DFT results

With DFT (r2SCAN), we obtain for the (1 0 1) surface of RuUSb2 in P4/nmm (terminated by Sb over RuSb) a μ_loc (topmost U atoms) of 2.37 μB.
Calculations on H in an interstitial position in tetragonal TiSrO3 with hybrid DFT (HSE06) (remark: By its imaginary polar vibration the perfect crystal would distort at 0 K, and these numbers are for the undistorted form) yield an ε(+/0) − Ev of 3.39 eV and an Ec − ε(+/0) of 0.00 eV.
With DFT (r2SCAN), we obtain for a dilute Ag dopant in Ti4BN2 in Cmcm (remark: it replaces B) a solution energy at the solubility limit of 1.94 eV and a relaxation volume ΔV_rel of 13.1 Å³ per solute atom.
Calculations on a Zn-on-Te antisite defect in ordered Mg0.5Zn0.5Te in P-4m2 (in the growth regime where the defect forms most readily) with r²SCAN+rVV10 with HSE06 band edges yield an E_form at the VBM (q = +2) of 0.80 eV, an E_form at the VBM (q = +1) of 1.71 eV, an E_form at the VBM (q = 0) of 2.94 eV, an E_form at the VBM (q = -1) of 4.73 eV and an E_form at the VBM (q = -2) of 7.11 eV.
With r²SCAN with HSE06 band edges, we obtain for F vacancy in Ba2Mg3F10 in C2/m (site 4i at 0.26 0 0.72) an ε(+/0) − Ev of 7.29 eV, an Ec − ε(+/0) of 2.19 eV, an ε(0/-) − Ev of 8.37 eV and an Ec − ε(0/-) of 1.11 eV.
With hybrid DFT (HSE06), we obtain for N substituting for Te in Ca2SrTe3 in Immm (crystallographic position 4j, x/a = 0.5, y/b = 0, z/c = 0.17) an ε(0/-) − Ev of 0.54 eV and an Ec − ε(0/-) of 1.79 eV.
Calculations on Sb_i diffusion in bixbyite In2O3 (charge state +5) with hybrid DFT (HSE06) (remark: In r2SCAN a form with the displaced host atom further from the guest, or the host further rearranged, lies up to 1.4 eV below the lowest compact form; r2SCAN's value in the smaller cell, where this and the later corrections are taken, differs from the larger cell's by 0.22 eV; this method missed its lab check) yield a 3D migration barrier of 1.58 eV.
Calculations on the (11-20) surface of Ta4SrO11 in P6_322 (terminated by 2 O over half a plane of O, 2 Ta, TaO2 and 2 O, from the bulk band edges) with hybrid DFT (HSE06) yield an electron affinity χ of 3.78 eV.
Calculations on Mg substituting for Cu in SnCuTb3S7 in P6_3 with r²SCAN with HSE06 band edges (remark: further charges may be stable; 4f levels left out) yield an ε(+/-) − Ev of 2.09 eV and an Ec − ε(+/-) of 0.47 eV.
Calculations on a Te-site vacancy in Al2SiTe in I-42d (in the growth regime where the defect forms most readily) with r²SCAN+rVV10 with HSE06 band edges yield an energy of defect formation with the Fermi level at the gap centre of 3.09 eV.
With r²SCAN+rVV10 with HSE06 band edges, we obtain for In substituting for Cd in ordered CdSe0.75S0.25 in Pmn2_1 (Wyckoff position 2a (0, 0.83, 0.48)) an ε(+/0) − Ev of 1.70 eV and an Ec − ε(+/0) of 0.02 eV.
With DFT (r2SCAN), we obtain for the (3 1 1) surface of rocksalt CdS in Fm-3m (terminated by half a plane of S over Cd) an outward relaxation of surface S atoms relative to the slab center of 0.16 Å.
Calculations on ZrSeS in P3m1 with hybrid DFT (HSE06) yield a calculated monolayer bandgap Eg of 1.47 eV.
With hybrid DFT (HSE06), we obtain for a random substitutional alloy of Ba0.1Ca0.9MoO4 in I4_1/a a calculated Eg of 4.93 eV.
With hybrid DFT (HSE06), we obtain for the (1 1 0) surface of ordered Mg0.25Cd0.25Zn0.5O in I-42m (terminated by MgCdO2 over O, from the bulk band edges) an electron affinity χ of 3.63 eV.
With DFT (r2SCAN), we obtain for the (1 0 0) surface of Ga2Sr2O5 in Pbca (terminated by half a plane of Sr2O2 over Ga, O, O, O, Ga, SrO, SrO, Ga, O, O, O, Ga, Sr2O2 and Ga) an outward relaxation of surface O atoms relative to the slab center of -0.29 Å and an outward relaxation of surface Sr atoms relative to the slab center of -0.19 Å.
Calculations on the (0 0 1) surface of NiMnLaGe2 in I-4m2 (terminated by half a plane of La over Ge) with DFT (r2SCAN) yield an outward relaxation of surface La atoms relative to the slab center of -0.39 Å.
Calculations on a S interstitial in 3R-MoSeS (in the growth regime where the defect forms most readily) with r²SCAN+rVV10 with HSE06 band edges yield an E_form at the VBM (q = +2) of 4.16 eV, an E_form at the VBM (q = +1) of 3.93 eV, an E_form at the VBM (q = 0) of 3.53 eV, an E_form at the VBM (q = -1) of 4.99 eV and an E_form at the VBM (q = -2) of 6.63 eV.
Calculations on a S-on-Cd antisite defect in ordered CdSe0.25S0.75 in R3m (Wyckoff position 3a (0, 0, 0.5)) with r²SCAN+rVV10 with HSE06 band edges (remark: further charges may be stable) yield an ε(+/0) − Ev of 0.39 eV, an Ec − ε(+/0) of 1.32 eV, an ε(0/-) − Ev of 1.36 eV, an Ec − ε(0/-) of 0.35 eV, an ε(-/2-) − Ev of 1.65 eV and an Ec − ε(-/2-) of 0.06 eV.
Calculations on H in an interstitial position in Cd2HgTe2Se in Cmc2_1 with hybrid DFT (HSE06) yield an ε(+/0) − Ev of 1.01 eV and an Ec − ε(+/0) of 0.00 eV.
Calculations on a pair made of a substitutional Al dopant and Cr in an interstitial position in Si with DFT (r2SCAN) yield an ε(+/0) − Ev of 0.13 eV.
With r²SCAN with HSE06 band edges, we obtain for Mg substituting for Al in AlGaO3 in Pna2_1 (Wyckoff 4a (0.19, 0.16, 0.41), at the chemical potential limit that most favors the defect) (remark: further charges may be stable) an E_form at the VBM (q = 0) of 1.47 eV and an E_form at the VBM (q = -1) of 3.34 eV.
Calculations on H in an interstitial position in PdNa2P2O7 in C2/c with r²SCAN with HSE06 band edges yield a ZPL position for hole capture by a center of charge 0 of 2.37 eV, a reorganization energy for hole capture by the q = 0 defect of 1.11 eV, an average phonon energy for hole capture in charge state 0 of 72 meV, a HR factor S, lower limit (h⁺ capture, charge state 0) of 15.3, a classical barrier for nonradiative hole capture in charge state 0 of 0.36 eV and a peak emission energy Eem for hole capture at charge 0 (if radiative) of 1.27 eV.
Calculations on the (1 1 0) surface of CrB-type NiPr (terminated by Pr over Ni) with DFT (r2SCAN) yield an E_vac − EF of 2.27 eV.
Calculations on C28H16Cu2F8N2O10 in P-1 with hybrid DFT (HSE06) yield a calculated monolayer bandgap Eg of 3.93 eV.
With DFT (r2SCAN), we obtain for Ti4CN3 in P2/c a volume per atom of 9.6 A^3/atom.
Calculations on Sn on Ga's site next to a vacancy of N in wurtzite GaN in P63mc with DFT (r2SCAN) yield a binding energy ((Sn_Ga-V_N)^•• formed from Sn_Ga^• + V_N^•, energy released on pairing) of 0.34 eV, a binding energy ((Sn_Ga-V_N)^• formed from Sn_Ga^• + V_N^×, energy released on pairing) of 0.92 eV and a binding energy ((Sn_Ga-V_N)^× formed from Sn_Ga^• + V_N′, energy released on pairing) of 1.53 eV.
With hybrid DFT (HSE06), we obtain for Al on C's site in C in Fd-3m a total magnetisation (charge state +1) of 2 μB, a total magnetisation (charge state 0) of 1 μB and a total magnetisation (charge state -1) of 0 μB.
Calculations on Cl on O's site next to Nb on Zr's site in monoclinic ZrO2 in P21/c with DFT (r2SCAN) yield a metastable ε(4+/3+) − Ev of -0.22 eV and a metastable ε(3+/2+) − Ev of -0.40 eV.
With DFT (r2SCAN), we obtain for the (0 1 0) surface of MgNa3HP2O8 in P-1 (terminated by half a plane of NaMg over 2 O, from the bulk band edges) an electron affinity χ of 0.21 eV.
With r²SCAN+rVV10, we obtain for the (1 1 0) surface of Y5Sb4S in I4/m (terminated by YSb over Sb) a half the trace of the surface stress tensor (tensile positive) of 1.2 N/m.
With DFT (r2SCAN), we obtain for the (010) surface of Cu2ZnSiSe2S2 in Fmm2 (ending in half a plane of Cu over Se, from the bulk band edges) an ionization potential of 5.42 eV.